Calculated properties

When YRu2P2 (I4/mmm) (-2% uniaxial strain along [001]) is calculated with r²SCAN, the mean ε_trans is 0.405 %.
When Ti3Mo3Co7 (R3m) (+0.75% biaxial strain in the (11-20) plane) is calculated with MACE-MPA-0 (machine-learned potential), the total energy per atom referenced to zero strain is 1.237 meV atom⁻¹ and the mean in-plane stress (negative in compression) is 2.019 GPa.
We ran revPBE on Sr2N (R-3m) (remark: doubtful: it includes the strain energy of another functional's geometry) and found that its E_form is -0.4 eV atom⁻¹.
When ordered Sr1.5Ca0.5MnO3 (Cm) is calculated with r²SCAN, the magnetization M is 0.6 μB per atom.
When ordered CsPbBr1.5I1.5 (Pmm2) (on the lattice of Cs2Pb2Cl3I3) is calculated with PBE, the average electron effective mass is 0.20 mₑ.
When millerite (NiS) (R3m) is calculated with PBEsol, the D(E) averaged from about 0.2 eV below to about 0.2 eV above EF is 0.478 states/eV per atom.
When ordered ZnSe0.5Te0.5 (P-4m2) (+2% uniaxial strain along [110], other dimensions held) is calculated with rSCAN, the computed electronic band gap is 1.3 eV. In experiments on unstrained ZnSe0.5Te0.5 (alloy, F-43m), the band gap is 2.3 eV.
When Li3NbS4 (P-43m) (+0.75% biaxial strain in the (001) plane) is calculated with PBEsol (remark: doubtful), the direction-averaged hole mass mh (harmonic mean) is 2.014 mₑ.
We ran PBE on SrMgO2 (Pnma) and found that its computed electronic band gap is 3.5 eV.
We ran PBEsol on ZrN (P63/mmc) and found that its lowest zone-centre optic mode frequency (negative when imaginary) is 125.6 cm-1.
We ran PBEsol on LiPd7 (Fm-3m) and found that its D(E) averaged from about 0.2 eV below to about 0.2 eV above EF is 1.472 states/eV per atom, its VRH shear modulus G is 59.05 GPa, its E_VRH is 159.4 GPa, its C11 is 225.2 GPa, its C12 is 152.7 GPa and its C44 is 81.84 GPa.
We ran PBE+U on MgAu2CrF7 (Imma) and found that its average volume per atom is 15 Å3/atom.
When ordered Mg0.5Hg0.5S (P-4m2) (-1.2% biaxial strain in the (001) plane) is calculated with PBEsol, the lowest zone-centre optic mode frequency (negative when imaginary) is 49.98 cm-1.
We ran SevenNet-0 (machine-learned potential) on Ge5Si (Imm2) (+1% biaxial strain in the (001) plane) and found that its average volume per atom is 23 Å3/atom.
When ordered K0.5Li0.5TaO3 (R3) is calculated with PBE, the lattice parameter a is 5.631 Å, the lattice parameter c is 14.09 Å, the D_calc is 6.490 g/cm³ and the mean nearest-neighbour distance is 2.024 Å.
We ran GW (G0W0@PBE) on Li2ClF (P4/mmm) and found that its computed lowest direct band-gap energy E_dir is 9.784 eV.